Calculated properties

A (001) thin film of CeTe (ca. 12 Å thick, outermost tellurium exchanged for sulfur) was studied in PBEsol, where its density of states within about 0.2 eV of the Fermi level equals 3.865 states/eV per atom, its spin polarisation near the Fermi level equals 80.25 % and its largest spin moment on one atom equals 1.166 μB.

Within optB88-vdW, tetragonal Nb2Cr2CN (P4mm, tetragonal) is found to have a density of states within about 0.2 eV of the Fermi level of 0.417 states/eV per atom.